Computed values

1. theta-Al₂O₃, missing O atom (V_O), O site with 3 Al ligands, mean bond length 1.79 Å, net spin moment 0 μB when the charge is 0 and 1 μB when it is -1: HISS (remark: such values missed their lab check) energy released on relaxing charge state 0 from the equilibrium geometry of charge state -1 to its own 1.34 eV, HR factor, q = 0, starting at the q = -1 geometry 20, accepting-mode phonon energy ħΩ for charge state 0, along the 0/-1 configuration coordinate 60 meV, energy released on relaxing charge state -1 from the equilibrium geometry of charge state 0 to its own 1.28 eV, HR factor, q = -1, starting at the q = 0 geometry 19, accepting-mode phonon energy ħΩ for charge state -1, along the 0/-1 configuration coordinate 61 meV
2. rutile (TiO₂), interstitial H atom (Hᵢ), μ_tot(q = +1) = 0 μB, μ_tot(q = 0) = 1 μB: HSE06 (remark: depends on the cell's size; such values missed their lab check) energy released on relaxing charge state +1 from the equilibrium geometry of charge state 0 to its own 1.00 eV, HR factor, q = +1, starting at the q = 0 geometry 28, accepting-mode phonon energy ħΩ for charge state +1, along the +1/0 configuration coordinate 29 meV, accepting-mode phonon energy ħΩ for charge state 0, along the +1/0 configuration coordinate 27 meV
3. bixbyite In₂O₃ (Ia-3), In-site Zn next to a missing In atom (Zn_In–V_In), at In sites with 6 O neighbors (average 2.18 Å) and 6 O neighbors (average 2.19 Å), spin moment 0 μB in the -2 charge state and 1 μB in the -3 charge state, with the -2 charge state in a metastable structure: DD-r2SCAN (remark: one charge is never the lowest (negative U); a lower electronic state was found; the pair isn't bound at some charges; such values missed their lab check) energy released on relaxing charge state -2 from the equilibrium geometry of charge state -3 to its own 2.79 eV
4. baddeleyite-type HfO₂, Hf-site Sr next to an interstitial Li atom (Sr_Hf–Liᵢ), net magnetization 1 μB (q = 0), 0 μB (q = -1), metastable geometry for q = -1: r2SCAN (remark: one charge is never the lowest (negative U); from an extrapolated curve; such values missed their lab check) energy released on relaxing charge state 0 from the equilibrium geometry of charge state -1 to its own 1.01 eV, HR factor, q = 0, starting at the q = -1 geometry 42
5. AlN, N-site Sb (Sb_N), μ_tot(q = +6) = 0 μB, μ_tot(q = +5) = 1 μB: HSE06 (remark: one charge is never the lowest (negative U); an unsure charge correction; such values missed their lab check) energy released on relaxing charge state +6 from the equilibrium geometry of charge state +5 to its own 1.05 eV, HR factor, q = +6, starting at the q = +5 geometry 30, accepting-mode phonon energy ħΩ for charge state +6, along the +6/+5 configuration coordinate 31 meV, energy released on relaxing charge state +5 from the equilibrium geometry of charge state +6 to its own 1.11 eV, HR factor, q = +5, starting at the q = +6 geometry 32, accepting-mode phonon energy ħΩ for charge state +5, along the +6/+5 configuration coordinate 30 meV
6. hexagonal La₂O₃ (P-3m1), O-site C (C_O), net magnetization 1 μB (q = +1), 2 μB (q = 0), metastable geometry for q = 0: HISS (remark: one charge is never the lowest (negative U); such values missed their lab check) energy released on relaxing charge state +1 from the equilibrium geometry of charge state 0 to its own 1.23 eV, HR factor, q = +1, starting at the q = 0 geometry 50, accepting-mode phonon energy ħΩ for charge state +1, along the +1/0 configuration coordinate 20 meV, accepting-mode phonon energy ħΩ for charge state 0, along the +1/0 configuration coordinate 21 meV